Calculations on Cs₂KO₇U₂ (Cmcm, orthorhombic) with r²SCAN+U yield a net spin moment (with spin-orbit coupling) of 0.94 μB per formula unit. Calculations on Ni3Tl2S2 (R-3m) with r²SCAN yield a net spin moment (with spin-orbit coupling) of 0.39 μB per formula unit.